First-principles data

| formula | space group | method | computed electronic band gap [eV] |
|---|---|---|---|
| rhombohedral RuCo2La | R3m | r²SCAN | 0.00 |